DFT results

[HSE06] missing O atom with S added, near the boundary of amorphous HfO2 on amorphous In2O3, 2.0 Å into the amorphous HfO2 from interface 1 (remark: one site in one model; includes a wider rearrangement of the stack; this method missed its lab check): Fermi level above the amorphous In2O3 VBM at which charge states +6 and +2 have equal formation energy = 1.96 eV